Simulation summary

Formula & Symmetry & Method & Coulomb parameter μ \\
\hline
cubic LiRuGa2 & Fm-3m, No. 225 & a calculation of the electrons' pair interaction (RPA screening on LDA's bands) & 0.25 \\